## SiGe (P1, #1), neutral V_Si center (site 1 of 7), 28-atom supercell, Ge-rich conditions
HSE results
remark: doubtful: it includes the strain energy of another functional's geometry
defect formation energy: 3.4 eV

## alpha-Na2UO4, Ca_Na center, 1/8 substitution
r²SCAN results
energy of substitution: -2.6 eV

## AuAgIn intermetallic (I4mm, #107)
r²SCAN results
formation energy: -0.1 eV per atom

## K6CdTe4 (P63mc), neutral Cd vacancy, 44-atom cell, from the pure elements
GGA-PBEsol results
defect formation energy: 3.2 eV

## iron hafnium silicide (Fe2Hf3Si4) (C2/m, #12), (010) facet, 7.8-Å-thick slab
HSE results
remark: doubtful: it includes the strain energy of another functional's geometry
E_surf: 1.4 J/m2

## Ga4AlPSb4 (R3m), (11-20) surface, 8.5 Å film
OFR2 results
calculated minimum direct band gap: 1.077 eV

## Ca2ZnNAs (P4/mmm, #123), Sb_As center, 1/6 substitution
GGA-PBEsol results
DOS within ~0.4 eV of EF: 0.110 states/eV per atom

## Y2TeS (P63/mmc, #194), neutral Te_i center, supercell of 32 atoms
GGA-PBEsol results
DOS within ~0.4 eV of EF: 0.323 states/eV per atom

## sodium rhenium iodide (Na2ReI6) (P-31m, #162)
GGA-PBEsol results
remark: not the ground state
calculated band-gap energy: 0.6 eV

## Ag7Al3 (P-1), (001) surface, 14.0 Å film
optB88-vdW results
remark: doubtful: it includes the strain energy of another functional's geometry
E_surf: 1.2 J/m2

## calcium lead iodide (Ca2PbI6) (P-31m, #162), neutral I_i center, supercell size: 27 atoms, reference: pure elements
r2SCAN+D3(BJ) results
remark: doubtful
defect formation energy: 1.5 eV

## HfRuPtSi2 (I-4m2)
PET-OMat-S (machine-learned potential) results
cell volume per atom: 16 Å³/atom